Formula	System	Functional	Remark	Lowest vacancy hopping barrier for a single hop in the +2 charge state [eV]
an O vacancy in amorphous Ga-Sn oxide (Ga:Sn = 1:1)	mean over sites	HSE06 (relaxed in HSE06)	a learned potential made the glass; not checked against measurements	0.70